- hcp Mg (space group P63/mmc): rSCAN density of states within about 0.4 eV of the Fermi level 0.364 states/eV per atom